Simulation summary

MgCdZn4O6 in P2/m, -0.8% biaxial strain in the (001) plane by MACE-MPA-0 (machine-learned potential) => energy relative to the unstrained cell 1.151 meV/atom, mean in-plane stress, positive in tension -2.225 GPa
InGaN2 in P-4m2, -0.5% biaxial strain in the (001) plane by PET-OMAD-S (machine-learned potential) => energy relative to the unstrained cell 0.394 meV/atom, mean in-plane stress, positive in tension -0.952 GPa
ZrCl4 in #13, +0.75% biaxial strain parallel to (010) by DFT (LDA) => energy relative to the unstrained cell 0.321 meV/atom, mean in-plane stress, positive in tension 0.271 GPa
MgZnSiGeO6 in R3, +1% uniaxial strain along [0001] by DFT-PBE => energy relative to the unstrained cell 0.744 meV/atom, uniaxial stress, positive in tension 2.547 GPa
CuPt-ordered Ga0.5Al0.5As in #160, -4.5% axial strain in the [0001] direction by DFT-PBE => energy relative to the unstrained cell 18.66 meV/atom, uniaxial stress, positive in tension -5.583 GPa
Cd2MgS3 in #186, -1% biaxial strain parallel to (10-10) by DFT-r2SCAN => energy relative to the unstrained cell 1.391 meV/atom, mean in-plane stress, positive in tension -0.807 GPa
GaN, +2% biaxial strain parallel to (0001) by Stillinger-Weber (force field) => energy relative to the unstrained cell 11.56 meV/atom, mean in-plane stress, positive in tension 7.911 GPa
cubic perovskite NbSrO3, -1.2% biaxial strain parallel to (001) by DFT-PBEsol (remark: doubtful) => energy relative to the unstrained cell 4.499 meV/atom
Sn4GeS3Te2 in R3m, +1% biaxial strain in the (0001) plane by DFT-PBE => energy relative to the unstrained cell 1.216 meV/atom, mean in-plane stress, positive in tension 0.715 GPa
Ge3Si in P3m1, -2.25% biaxial strain in the (0001) plane, other dimensions held by PET-OMat-S (machine-learned potential) => energy relative to the unstrained cell 12.83 meV/atom, mean in-plane stress, positive in tension -4.170 GPa
Sb2SeTe2 in R3m, +1% uniaxial strain along [1-100] by PBE+D3(BJ) => energy relative to the unstrained cell 0.497 meV/atom, uniaxial stress, positive in tension 0.542 GPa
Zn4S3O in Cm, -1.2% biaxial strain in the (010) plane by PET-OMAD-S (machine-learned potential) => energy relative to the unstrained cell 2.291 meV/atom, mean in-plane stress, positive in tension -1.750 GPa
MoWSe2Te2 in #187, +1.2% biaxial strain parallel to (0001) by PBE+D3(BJ) => energy relative to the unstrained cell 3.498 meV/atom, mean in-plane stress, positive in tension 2.240 GPa
Cu3Ni2 in #12, +0.75% biaxial strain parallel to (100) by DFT-PBE => energy relative to the unstrained cell 1.062 meV/atom, mean in-plane stress, positive in tension 1.928 GPa
wurtzite AlSb in #186, +1.2% biaxial strain parallel to (0001) by MACE-MPA-0 (machine-learned potential) => energy relative to the unstrained cell 2.734 meV/atom, mean in-plane stress, positive in tension 1.199 GPa
In3Ni2 in #164, -2% biaxial strain parallel to (0001) by PET-OMat-S (machine-learned potential) => energy relative to the unstrained cell 8.205 meV/atom, mean in-plane stress, positive in tension -3.690 GPa
PdNi in #164, under uniaxial strain of -1.5% in the [11-20] direction, other dimensions fixed by EAM (force field) => energy relative to the unstrained cell 2.376 meV/atom, uniaxial stress, positive in tension -3.946 GPa
ordered Sn0.375Ge0.625 in #6, [100]–[010] shear strain: +3% by MACE-MPA-0+D3(BJ) (machine-learned potential) => energy relative to the unstrained cell 1.761 meV/atom, shear stress 0.702 GPa
GeSb2SeTe3, ultrathin sheet, uniaxial strain εyy = +2.4%, y in-plane and ⊥ shortest lattice vector by DFT-PBEsol => energy relative to the unstrained cell 3.136 meV/atom
ZnGaScO4 in #160, -1.5% axial strain in the [11-20] direction by DFT-PBE => energy relative to the unstrained cell 1.534 meV/atom, uniaxial stress, positive in tension -2.674 GPa
TiSiO4 in P2, -3.6% uniaxial strain along [010], other dimensions held by DFT-PBEsol => energy relative to the unstrained cell 7.376 meV/atom, uniaxial stress, positive in tension -3.419 GPa
Zr5Hf2N7 in #12, -1.2% biaxial strain parallel to (010) by PET-OMat-S (machine-learned potential) => energy relative to the unstrained cell 4.960 meV/atom, mean in-plane stress, positive in tension -5.578 GPa
ordered Sc0.6Al0.4N in #12, +3% biaxial strain parallel to (100) by DFT-PBEsol (remark: doubtful: two programs disagree under PBEsol) => energy relative to the unstrained cell 25.33 meV/atom
CrLaGe3 in #194, +1.5% biaxial strain parallel to (11-20) by PET-OMat-S (machine-learned potential) => energy relative to the unstrained cell 4.398 meV/atom, mean in-plane stress, positive in tension 2.343 GPa